Calculated properties

TaPt₂S₄Te₂ (C2/m), +1.5% biaxial strain parallel to (001)
functional: DFT-PBEsol
V/N: 22.4 A^3/atom